## K4RuO5 (C2)
r²SCAN results
density-of-states mass of conduction electrons: 13 m₀
effective density of states at the conduction band edge at room temperature: 1.1e+21 per cm³
energy separation to the next conduction band of the same spin: 0.02 eV
hole effective mass mh*: 41 m₀
valence-band density-of-states effective mass: 31 m₀
VB effective density of states at room temperature: 4.2e+21 per cm³

## Li5Co3O8 (C2/m)
r²SCAN+U results
density-of-states mass of conduction electrons: 25 m₀
effective density of states at the conduction band edge at room temperature: 3.2e+21 per cm³
energy separation to the next conduction band of the same spin: 0.00 eV
hole effective mass mh*: 4.6 m₀
valence-band density-of-states effective mass: 5.9 m₀
VB effective density of states at room temperature: 3.6e+20 per cm³

## Mg2Pd3Si (R-3m)
r²SCAN results
reflectance at 450 nm: 54 %
reflectance at 550 nm: 61 %
reflectance at 633 nm: 66 %
reflectance at 650 nm: 66 %

## MgNbNi6 (P4/mmm)
r²SCAN results
nearest-neighbour bond length d(Nb–Ni): 2.54 Å
closest Ni–Ni contact distance: 2.54 Å
nearest-neighbour bond length d(Mg–Ni): 2.56 Å